{"formula": "wurtzite AlN", "sg": "P63mc", "case": "Li on Al's site, charge +1, spin 3/2, about C3v symmetry, nucleus: Al with 4 N at 1.87 to 1.91 Å, 3.14 Å from the atom with the most spin, mean of 3 alike", "xc": "DD-PBE0 on HSE06 geometries", "²⁷Al quadrupolar coupling constant [MHz]": -2.52, "spin-up minus spin-down electron count in the atom's Voronoi cell [electrons]": -0.001}